Computed values

r2SCAN run on Gd3YO6 (space group R-3) finished: share of the positive part of the expansion at 300 K that modes with a negative Grüneisen parameter cancel, by r2SCAN = 3 %, mean linear thermal expansion at 300 K in the full quasi-harmonic approximation by r2SCAN = 6.8 10⁻⁶/K
r2SCAN+rVV10 run on InAs₂Te₄ (space group R3̄m) finished: volume = 28.4 Å³ per atom